First-principles data

r2SCAN-L gives MgAgSb (F-43m) an E_form of -0.20 eV per atom. TM gives InAl7N5AsP2 (Pm, no. 6) an E_form of -0.63 eV per atom. MACE-MPA-0+D3(BJ) (machine-learned potential) gives alpha-BaZrP2O8 (C2/m) an E_form of -3.04 eV per atom. DFT-r2SCAN gives 3R β-CuCNS (R3m) an E_form of 0.08 eV per atom.